Calculated properties

[DD-r2SCAN] monoclinic HfO2 (P21/c), interstitial Hf, net spin 0 μB at charge 0 and 1 μB at charge -1 (remark: a lower electronic state was found; the host also self-traps holes; such values missed their lab check): emission width at 0 K (hole capture at charge -1) = 0.39 eV